First-principles data

MVS gives Sr2Ca2SiGe (Imma) (-1.5% biaxial strain in the (001) plane) a directionally averaged hole effective mass (harmonic mean) of 0.439 m_0.
DFT-PBEsol predicts that La2Ni17 (R-3m) (on the lattice of La2Fe17) has a net magnetic moment μ of 0.36 μB per atom.
SevenNet-l3i5 (machine-learned potential) predicts that WCrPt2 (Cmmm) (remark: not the ground state) has a heat of formation of -0.26 eV per atom.
r²SCAN+D3(BJ) gives Zr5SSe9 (P3m1) (-2% biaxial strain in the (0001) plane) an average volume per atom of 24.5 Å³ per atom.